Computed values

According to vdW-DF, CaSrNa₂Sb₂ (space group P-4m2) (2/2 SL) (remark: doubtful: it includes the strain energy of another functional's geometry) has a ΔEf of -0.89 eV/atom. According to GGA-PBEsol, CaYPd4Si2P2 (space group Pmn21) (2 + 2 superlattice) has a ΔEf of -0.99 eV/atom. According to r²SCAN, Ni₂Co₂Ir (space group P4/m) (1/1 SL) (remark: doubtful: it includes the strain energy of another functional's geometry) has a ΔEf of 0.00 eV/atom. At the HSE level, YAgTe2 (space group P-3m1) shows a ΔEf of -1.12 eV/atom. At the GGA-PBEsol level, Au2InSn (space group P-6m2) (1 + 1 superlattice) shows a ΔEf of -0.23 eV/atom. According to r²SCAN, PtNiLa₂Ge₄ (space group C2/m) (2/2 SL) has a ΔEf of -0.91 eV/atom. At the rSCAN level, AgPtIr₂Mo₄ (space group Pmm2) (remark: doubtful: it includes the strain energy of another functional's geometry) shows a ΔEf of -0.12 eV/atom. According to GGA-PBEsol, Li₂GeSe₃ (space group Cc) has a ΔEf of -0.76 eV/atom.